Simulation summary

[PBEsol on HSE06 geometries] monoclinic O2Zr, vacancy–Ti defect pair (VO–TiZr), charge 0, spin 1, on the O site with 3 Zr at a mean 2.09 Å, about C1 symmetry, nucleus: Zr with 6 O at 2.03 to 2.26 Å, 3.39 Å from the atom with the most spin (remark: hardly checked against measurements for such a metal; the isotropic part lacks core polarization): axial ⁹¹Zr hyperfine coupling b (A∥ = a + 2b) = -4.62 MHz